An O atom (bonded to 1 Ga and 2 Zn; 2.76 Å from the defect) at interstitial H (charge +1; as a hydroxyl; nearest metals Ga at 2.3 Å, Ga at 2.3 Å, Zn at 2.5 Å, In at 2.9 Å and In at 3.0 Å) in a-InGaZnO<sub>4</sub> (low density, 5.53 g/cc) was studied in HSE06 on r2SCAN geometries (remark: such values missed their lab check; a learned potential made the glass; includes a lasting rearrangement of the glass), where its NQCC C_Q for ¹⁷O equals 5.08 MHz.